Simulation summary

compound, symmetry, system, theory, result
ZnPd2Ti, "I4/mmm, tetragonal", -, PBEsol+DMFT, largest lasting moment of a d shell in the paramagnet 0.248 μB; largest instantaneous moment of a d shell 1.661 μB; mass enhancement of the quasiparticles 1.209
PtMn3, "Pm-3m, cubic", (110) plane strained biaxially by +1%, PBEsol+DMFT, largest lasting moment of a d shell in the paramagnet 1.976 μB; largest instantaneous moment of a d shell 2.741 μB; mass enhancement of the quasiparticles 4.467
AgNi7, "Fm-3m, cubic", -, PBEsol+DMFT, largest lasting moment of a d shell in the paramagnet 0.372 μB; largest instantaneous moment of a d shell 1.038 μB; mass enhancement of the quasiparticles 2.554
Pd3Mn, "R-3m, rhombohedral", -, PBEsol+DMFT, largest lasting moment of a d shell in the paramagnet 4.110 μB; largest instantaneous moment of a d shell 4.190 μB
Ti4RuAlN2, P-6m2, -, PBEsol+DMFT, largest lasting moment of a d shell in the paramagnet 0.103 μB; largest instantaneous moment of a d shell 1.554 μB; mass enhancement of the quasiparticles 1.159
Mn2GeSe4, "Cmmm, orthorhombic", constrained to the Mn2SnSe4 lattice, PBEsol+DMFT, largest lasting moment of a d shell in the paramagnet 4.423 μB; largest instantaneous moment of a d shell 4.473 μB
Ti3Te, P63/mmc, -, PBEsol+DMFT, largest lasting moment of a d shell in the paramagnet 0.322 μB; largest instantaneous moment of a d shell 1.689 μB; mass enhancement of the quasiparticles 1.333
dimanganese boride (Mn2B), "I4/mcm, tetragonal", -, PBEsol+DMFT, largest lasting moment of a d shell in the paramagnet 0.344 μB; largest instantaneous moment of a d shell 1.976 μB; mass enhancement of the quasiparticles 1.464
NbWC2, "Amm2, orthorhombic", -, PBEsol+DMFT, largest lasting moment of a d shell in the paramagnet 0.122 μB; largest instantaneous moment of a d shell 1.659 μB; mass enhancement of the quasiparticles 1.054
RhTa, "Cmcm, orthorhombic", -, PBEsol+DMFT, largest lasting moment of a d shell in the paramagnet 0.027 μB; largest instantaneous moment of a d shell 1.250 μB; mass enhancement of the quasiparticles 1.030
MoTaO4, P-421m, -, PBEsol+DMFT, largest lasting moment of a d shell in the paramagnet 0.595 μB; largest instantaneous moment of a d shell 1.705 μB; mass enhancement of the quasiparticles 1.564
RhIrBaO6, "P312, trigonal", +0.5% uniaxial strain parallel to [0001], PBEsol+DMFT, largest lasting moment of a d shell in the paramagnet 0.056 μB; largest instantaneous moment of a d shell 1.275 μB; mass enhancement of the quasiparticles 1.011
GaRhSr, "P4/nmm, tetragonal", -, PBEsol+DMFT, largest lasting moment of a d shell in the paramagnet 0.029 μB; largest instantaneous moment of a d shell 1.114 μB; mass enhancement of the quasiparticles 1.030
2H-molybdenum ditelluride, "P6_3/mmc, hexagonal", "-3% (0001) biaxial strain, out-of-plane dimension fixed", PBEsol+DMFT, largest lasting moment of a d shell in the paramagnet 0.000 μB; largest instantaneous moment of a d shell 1.772 μB
Cu4RuTi3, "P4/mmm, tetragonal", -, PBEsol+DMFT, largest lasting moment of a d shell in the paramagnet 0.304 μB; largest instantaneous moment of a d shell 1.688 μB; mass enhancement of the quasiparticles 1.264
AlTi2HfC4, "Pmmm, orthorhombic", -, PBEsol+DMFT, largest lasting moment of a d shell in the paramagnet 0.037 μB; largest instantaneous moment of a d shell 1.470 μB; mass enhancement of the quasiparticles 1.016
WRu2Ni, P4/mmm, +2% uniaxial strain along [001], PBEsol+DMFT, largest lasting moment of a d shell in the paramagnet 0.109 μB; largest instantaneous moment of a d shell 1.532 μB; mass enhancement of the quasiparticles 1.214
AlNb2W, "P4/mmm, tetragonal", -, PBEsol+DMFT, largest lasting moment of a d shell in the paramagnet 0.124 μB; largest instantaneous moment of a d shell 1.733 μB; mass enhancement of the quasiparticles 1.085
Nb2Ta2CN3, Pm, -, PBEsol+DMFT, largest lasting moment of a d shell in the paramagnet 0.085 μB; largest instantaneous moment of a d shell 1.605 μB; mass enhancement of the quasiparticles 1.043
RhIr2Fe, "I-4m2, tetragonal", -, PBEsol+DMFT, largest lasting moment of a d shell in the paramagnet 1.901 μB; largest instantaneous moment of a d shell 2.465 μB; mass enhancement of the quasiparticles 2.691
NiLaCa2Sr, "P4/mmm, tetragonal", -, PBEsol+DMFT, largest lasting moment of a d shell in the paramagnet 0.007 μB; largest instantaneous moment of a d shell 0.922 μB; mass enhancement of the quasiparticles 1.023
Sn2MoHfS8, "C2/m, monoclinic", (010) plane strained biaxially by -0.75%, PBEsol+DMFT, largest lasting moment of a d shell in the paramagnet 1.140 μB; largest instantaneous moment of a d shell 2.035 μB
GaNi2Ag, "P4/mmm, tetragonal", -, PBEsol+DMFT, largest lasting moment of a d shell in the paramagnet 0.059 μB; largest instantaneous moment of a d shell 0.982 μB; mass enhancement of the quasiparticles 1.398
Mn3Ti5Ge4, "C2/m, monoclinic", -, PBEsol+DMFT, largest lasting moment of a d shell in the paramagnet 2.515 μB; largest instantaneous moment of a d shell 2.952 μB